DFT results

Task: estimate the r²SCAN+rVV10 result for the reaction W-O + HCl → W-Cl + H-O of one molecule with one W-O bond in amorphous phase of WO₃ (pre-reaction complex at a representative 1.93 Å W–O bond, attacked W coordinated by 6 O, leaving O by 2 W at 109° to that bond) (remark: a learned potential made the glass; its cells are open ones, with large voids).
Answer: Bader atomic charge Q of the attacked tungsten centre 3.08 e, Bader charge q(O) of the leaving atom -1.04 e, Bader charge of the molecule-derived Cl -0.33 e and Bader charge on the transferred H atom 0.35 e